First-principles data

| formula | system | functional | remark | W 4f7/2 binding energy (referenced to the Fermi level, calibrated to one measured line) [eV] | XPS chemical shift of W 4f7/2 from the substrate component [eV] |
|---|---|---|---|---|---|
| bare W(110) surface | surface W atom (bonded to 10 W, and to S of the adsorbate; 0.1 Å above the adsorbate-free surface's top heavy atom; one of 2 alike) beside the adsorbed product of the step EtSH → SEt* + H* (EtSH dissociates at a bond to H), 0.88 nm⁻² coverage | RPBE ΔSCF on r2SCAN+rVV10 geometries | its lab check passed, but had no case like this; the product may have lower forms | 31.18 | -0.21 |